Calculated properties

[HSE06 hybrid DFT] C₄H₁₄Cl₂N₂O₆Zn in C2/c: calculated Eg (direct) = 6.21 eV, calculated Eg (with SOC) = 6.15 eV
[HSE06 hybrid DFT] NaBeGaCl₄ in P2₁/m: calculated Eg (direct) = 5.39 eV, calculated Eg (with SOC) = 5.13 eV
[HSE06 hybrid DFT] Y₂Sc₄Se₉ in P3̄c1: calculated Eg (direct) = 2.39 eV, calculated Eg (with SOC) = 2.15 eV, calculated smallest same-k valence-to-conduction gap with SOC = 2.27 eV
[HSE06 hybrid DFT] LiVOsSi in F4̄3m: calculated Eg (direct) = 1.54 eV, calculated Eg (with SOC) = 0.71 eV, calculated smallest same-k valence-to-conduction gap with SOC = 1.33 eV
[r2SCAN meta-GGA] LaB₁₂H₁₂ in P31c: calculated Eg (direct) = 0.08 eV
[HSE06 hybrid DFT] C₁₀H₉ClO₃ in P1̄: calculated Eg (direct) = 3.05 eV, calculated Eg (with SOC) = 3.05 eV
[HSE06 hybrid DFT] Cs₃HBr₂ in P3̄m1: calculated Eg (direct) = 4.30 eV, calculated Eg (with SOC) = 4.08 eV
[r2SCAN meta-GGA] Cs₅KF₆ in C2/m: calculated Eg (direct) = 6.21 eV
[r2SCAN+rVV10] CsBi₂S₄ in P1̄: calculated Eg (direct) = 1.20 eV, calculated Eg (with SOC) = 0.81 eV
[GW (G0W0 from r2SCAN)] Ba3PN in P63/mmc: calculated Eg (direct) = 1.54 eV, quasiparticle weight at the valence band maximum = 0.73, renormalisation factor Z at the conduction-band minimum = 0.78, calculated Eg (with SOC) = 1.53 eV, calculated smallest same-k valence-to-conduction gap with SOC = 1.53 eV
[r2SCAN+U] RbFeRu₂O₈ in C2/m: calculated Eg (direct) = 0.79 eV
[r2SCAN meta-GGA] LiAgAl₂Se₄ in I4̄: calculated Eg (direct) = 2.70 eV
[HSE06 hybrid DFT] C15H16INO in P-1: calculated Eg (direct) = 2.47 eV, calculated Eg (with SOC) = 2.25 eV, calculated smallest same-k valence-to-conduction gap with SOC = 2.28 eV
[HSE06 hybrid DFT] Mg₃Hg₂Se₅ in I4̄m2: calculated Eg (direct) = 1.45 eV, calculated Eg (with SOC) = 1.34 eV, calculated smallest same-k valence-to-conduction gap with SOC = 1.34 eV
[HSE06 hybrid DFT] GeHSe in Immm: calculated Eg (direct) = 1.34 eV, calculated Eg (with SOC) = 1.24 eV
[r2SCAN+rVV10] C₁₄H₁₁CdClN₄S in P1̄: calculated Eg (direct) = 2.45 eV
[HSE06 hybrid DFT] BaCaAg₂Sb₂ in P3̄m1: calculated Eg (direct) = 1.00 eV, calculated Eg (with SOC) = 0.12 eV, calculated smallest same-k valence-to-conduction gap with SOC = 0.80 eV
[HSE06 hybrid DFT] RbLiPbS2 in C2/m: calculated Eg (direct) = 2.55 eV, calculated Eg (with SOC) = 2.36 eV, calculated smallest same-k valence-to-conduction gap with SOC = 2.40 eV
[HSE06 hybrid DFT] Eu₂ZnP₂ in Cmc2₁: calculated Eg (direct) = 0.46 eV
[HSE06 hybrid DFT] KCaBeBr₅ in C2/c: calculated Eg (direct) = 5.89 eV, calculated Eg (with SOC) = 5.77 eV, calculated smallest same-k valence-to-conduction gap with SOC = 5.77 eV
[HSE06 hybrid DFT] calcium magnesium disilicate in C2/c: calculated Eg (direct) = 6.40 eV, calculated Eg (with SOC) = 6.37 eV
[HSE06 hybrid DFT] Na₂Ni(SeO₄)₂ in P1̄: calculated Eg (direct) = 4.86 eV
[HSE06 hybrid DFT] Cu2ZnF8 in P4/mcc: calculated Eg (direct) = 3.57 eV, calculated Eg (with SOC) = 3.50 eV
[HSE06 hybrid DFT] Ba₂SrNp₃N₈ in R3m: calculated Eg (direct) = 1.85 eV